We ran GGA-PBE on the PtNiSi$_{2}$(010) surface (Pmc2$_{1}$) (5.8 Å thin film) and found that its calculated band gap is 0.00 eV.

We ran LDA on a 2D slab of Bi$_{2}$TaNbSe$_{8}$ and found that its calculated band gap is 0.00 eV.